{"compound": "Si", "system": "substitutional Co atom (CoSi), charge -1, spin 1, about Cs symmetry, nucleus: Si with 1 Co at 2.31 Å and 3 Si at 2.33 to 2.38 Å, 2.31 Å from the atom with the most spin, mean of 2 alike", "method": "DD-PBE0 on HSE06 geometries", "remark": "the isotropic part lacks core polarization", "isotropic ²⁹Si hyperfine coupling a [MHz]": -3.19, "axial ²⁹Si hyperfine coupling b (A∥ = a + 2b) [MHz]": -2.09}